Calculated properties

* underdense amorphous InGaZnO4 of density 4.75 g/cm³, O atom (bonded to 1 In and 2 Ga; 2.97 Å from the defect) at an O vacancy holding one H (charge +1; as H on metal; the missing O was bonded to 1 In, 1 Ga and 2 Zn; nearest metals Zn at 1.7 Å, Zn at 1.9 Å, Ga at 2.2 Å, In at 2.5 Å and Zn at 3.1 Å): LAK on r²SCAN geometries (remark: such values missed their lab check; a learned potential made the glass) electric quadrupole coupling constant C_Q of the O-17 nucleus 5.92 MHz